Computed values

With DFT-r2SCAN, we obtain for Y3MgCu4 [R-3m] (slab: large) a fluorine adsorption energy calculated with the r²SCAN functional of -3.092 eV. With DFT-r2SCAN, we obtain for the (103) LaNi$_2$Al$_5$ surface [Immm] a fluorine adsorption energy calculated with the r²SCAN functional of -2.113 eV. With DFT-r2SCAN, we obtain for the (001) Cu$_3$In surface [Pmmn] a fluorine adsorption energy calculated with the r²SCAN functional of -0.282 eV. With DFT-r2SCAN, we obtain for the (101) ZrCuSn surface [Pnma] a fluorine adsorption energy calculated with the r²SCAN functional of -2.28 eV. With DFT-r2SCAN, we obtain for the (331) Hf$_4$NiRh surface [F$\bar{4}$3m] (slab: large) a fluorine adsorption energy calculated with the r²SCAN functional of -3.068 eV. With DFT-r2SCAN, we obtain for a (11-20)-oriented surface of TbNi3Cu2 [P6/mmm] (slab: large) a fluorine adsorption energy calculated with the r²SCAN functional of -2.546 eV. Calculations on the (110) surface of L10 TiGa [P4/mmm] with DFT-r2SCAN yield a fluorine adsorption energy calculated with the r²SCAN functional of -1.776 eV. With DFT-r2SCAN, we obtain for the (010) Fe$_6$Ga$_2$Al surface [C2/m] a fluorine adsorption energy calculated with the r²SCAN functional of -0.757 eV.